[DFT-PBE] Co2Y4La (space group C2/c): magnetic moment = 0.00 Bohr magnetons per atom
[DFT-r2SCAN] Ni2MnHf (space group Fm-3m): modulus of elasticity in shear = 46 GPa, Young's modulus of elasticity = 126 GPa